DFT results

Compound; Symmetry; System; Theory; Remark; Result
amorphous Ga-Zn oxide (Ga:Zn = 1:2); -; O atom (bonded to 1 Ga and 3 Zn at 1.89 to 2.29 Å), defect-free, quenched sample 4; r²SCAN; "such values missed their lab check; a learned potential made the glass"; "C_Q(¹⁷O) 2.91 MHz; quadrupolar asymmetry parameter η_Q 0.45"
Pca2_1 ZrO₂ (001) slab in vacuum (6 cation layers); -; polar axis c, 1×2 cell, with 2 × (OH⁻ added on the positive face and H⁺ added on the negative face), doped with 2 Gd for Zr and 1 O vacancy per 53 Å² cell, dopants in the outermost cation layer at the polarization's positive face; PBEsol on r2SCAN+rVV10 geometries; "not checked against measurements; includes a lasting rearrangement of the host; sensitive to the arrangement of H"; change in E_vac(positive polar face) − E_vac(negative polar face) due to doping 0.07 eV
a-In–Ga–Zn–O with cation ratio In:Ga:Zn = 3:1:2; -; "O atom (bonded to 3 In and 2 Zn; 4.00 Å from the defect) at an O vacancy holding one H (charge -1; as H on metal; the missing O was bonded to 1 In and 2 Zn; nearest metals Zn at 1.8 Å, In at 1.9 Å, Zn at 1.9 Å, In at 3.1 Å and Ga at 3.5 Å)"; r²SCAN; "such values missed their lab check; a learned potential made the glass; it may ionize in a larger cell; metals trap two of the electrons, and in HSE06 such forms are almost never as stable as charge +1; the sign means little, as η is near 1"; "C_Q(¹⁷O) 1.89 MHz; quadrupolar asymmetry parameter η_Q 0.93"
an O vacancy holding one H in amorphous In-Ga-Sn oxide (In:Ga:Sn = 1:1:1); -; Fermi level at the conduction band minimum, against ½O2 and ½H2; r²SCAN; "a learned potential made the glass; not checked against measurements"; site-to-site variation (standard deviation) of ΔH_f for the defect with charge +1 0.21 eV
first intermediate in the aqueous cleavage of the Si-O bond of Si((CH2)3NH2)(OH)2-OSiH3 (a cluster model of a low-k film or a silane's monolayer) by acid hydrolysis with H3O⁺; -; "3 further explicit waters, etchant at 1 mol/L, associative path; at this point: adduct"; ωB97M-V/SMD//B3LYP-D4; -; "Si-O WBO (bond to leaving group) 0.56; central Si atomic charge (IAO) 1.76 e; IAO atomic charge on the departing O atom -1.02 e"
CH₃O on F-precovered Ru(0001) (11.8 F/nm²); -; 1.02 nm² cell; RPBE//rev-vdW-DF2; the same calculation in rev-vdW-DF2 missed its lab check on clean surfaces; "formation energy E_f with respect to gaseous CH₄, H₂O and H₂ 1.89 eV; E_ads − E_ads(clean surface), positive if weaker 0.71 eV"
BN; No. 216; substitutional cobalt impurity at the boron site (CoB), charge -1, spin 3/2, about Td symmetry, nucleus: B with 4 N at 1.56 to 1.57 Å, 3.61 Å from the atom with the most spin, mean of 6 alike; PBEsol on HSE06 geometries; -; "isotropic ¹¹B hyperfine coupling constant -0.11 MHz; A_dip(¹¹B) (A∥ = A_iso + 2A_dip) 0.49 MHz; e²qQ/h for ¹¹B -0.17 MHz; local spin population from Voronoi analysis 0.001 electrons"
a-In–Ga–Zn–O with cation ratio In:Ga:Zn = 1:3:6; -; "O atom (bonded to 1 Ga and 3 Zn; 2.96 Å from the defect) at interstitial H (charge -1; as H on metal; nearest metals Zn at 1.6 Å, Zn at 1.7 Å, Zn at 2.8 Å, Zn at 2.8 Å and Ga at 2.9 Å)"; LAK on r2SCAN geometries; "such values missed their lab check; a learned potential made the glass; usually not the lowest form at this charge; includes a lasting rearrangement of the glass"; C_Q(¹⁷O) -1.70 MHz
fragmentation of surface-bound SiH₃CH₃ into CH₃ and SiH₃ adsorbates on Si-terminated Mo₃Si(110) after preadsorption of 17.7 × 10¹⁴ F atoms/cm²; -; 1.35 nm² cell; optB88-vdW//rev-vdW-DF2; "the same calculation in rev-vdW-DF2 missed its lab check on clean surfaces' barriers; the surface itself rearranges; the layer rearranges into a higher form than its reference, and a lower one may exist; only an estimate, as no saddle converged"; "barrier height from the adsorbed reactant to the transition state 3.89 eV; reverse barrier referenced to the products adsorbed separately 1.22 eV; transition-state energy relative to the gas-phase reactant 3.52 eV"
wurtzite AlN; -; complex formed by a substitutional yttrium impurity at the aluminum site and an aluminum vacancy (YAl–VAl), charge -1, spin 1, about Cs symmetry, nucleus: N with 2 Al at 1.78 to 1.79 Å and 1 Y at 2.10 Å, 3.16 Å from the atom with the most spin; DD-PBE0 on HSE06 geometries; -; "¹⁴N isotropic hyperfine coupling constant 10.9 MHz; nitrogen-14 anisotropic hyperfine parameter (A∥ − a)/2 5.30 MHz; local spin population from Voronoi analysis 0.234 electrons"
(110)-oriented SrTiO₃/SrZrO₃ perovskite superlattice; -; 3 and 1 cation planes in turn, stress-free, space group P21; DD-PBE0 on r2SCAN+rVV10 geometries; not checked against measurements; computed bandgap 3.9 eV
Ge-substituted InSb (F-43m, 3.12% Ge occupancy on the Sb site, 4.5×10²⁰ cm⁻³); -; periodic array of neutral dopants, at the undoped r2SCAN+rVV10 lattice, no spin-orbit coupling; TASK on r2SCAN geometries; not checked against measurements; "Fermi level position below the VBM in a rigid-band model of the undoped host with the same number of holes 0.210 eV; rigid-band density of states at the Fermi level of the undoped host at the same hole concentration 3.4e+21 per eV per cm³"
indium zinc oxide (amorphous, 1 In per 3 Zn); -; O atom (bonded to 4 Zn at 1.92 to 2.04 Å), defect-free, quenched sample 6; r²SCAN; "such values missed their lab check; a learned potential made the glass"; "C_Q(¹⁷O) -1.49 MHz; quadrupolar asymmetry parameter η_Q 0.01"
adsorbed SiH₃(NiPr₂) on a bare β-Si₃N₄ (0001) surface; -; coverage 0.67 per nm², intact; rev-vdW-DF2//r2SCAN+rVV10; "not checked against measurements; the surface is metastable, as it has a lower form; at best metastable, as a reacted form is lower in r2SCAN+rVV10"; energy of adsorption, negative when adsorption is favorable -1.52 eV
indium zinc oxide (amorphous, 2 In per 1 Zn); -; "Zn atom (bonded to 4 O; 3.71 Å from the defect) at an O vacancy (charge +2; the missing O was bonded to 3 In and 1 Zn; nearest metals In at 2.3 Å, Zn at 2.4 Å, In at 2.7 Å, In at 2.8 Å and In at 3.0 Å)"; HSE06 on r2SCAN geometries; "such values missed their lab check; a learned potential made the glass; includes a lasting rearrangement of the glass"; ⁶⁷Zn NQCC (C_Q) 20.9 MHz
a-Ga₂O₃; -; Ga atom (bonded to 4 O at 1.83 to 1.89 Å), defect-free, quenched sample 5; HSE06 on r2SCAN geometries; "such values missed their lab check; a learned potential made the glass; the sign means little, as η is near 1"; C_Q (e²qQ/h) of ⁷¹Ga 15.2 MHz